## Al3 Cl16 Li3 Si1 (P-43n, #218)
r2SCAN results
remark: without LO-TO splitting
maximum zone-center phonon frequency (no LO-TO splitting): 605 cm-1

## Ga1 O2 Pt1 (R-3m, #166)
r2SCAN+rVV10 results
cell volume per atom: 11.1 Å3/atom

## Ti3Rh5 (Cmmm)
PBE results
computed E$_{gap}$: 0.00 eV

## Ga2 Th1 (P6/mmm, #191)
PBEsol results
ρ(300 K) with SOC for 8 nm × 8 nm wire: 58.8 μΩ-cm

## Ba2 O1 Te1 (P4/nmm, #129)
r2SCAN+rVV10 with independent particles and HSE06's gap results
electronic contribution to the relative permittivity at the independent-particle level: 4.87
polarization anisotropy of the absorption onset: 0.85 eV
theoretical maximum solar cell efficiency for a film 500 nm thick: 6.0 %
abs. coeff. (589 nm): 0.00 per μm

## Li1 Mn1 Sb1 (P4/nmm, #129)
r2SCAN results
density: 4.84 g/cm³
signed distance to the hull of all other phases (positive above): -77 meV atom⁻¹
cohesive energy: 2.97 eV atom⁻¹

## As1 Cl1 Hg2 (Pmma, #51)
r2SCAN+D4 results
electron effective mass m*: 0.11 m₀

## thallium monoselenide (Fm-3m, #225)
r2SCAN, from the optical spectrum results
Drude plasma energy ħω_p: 6.14 eV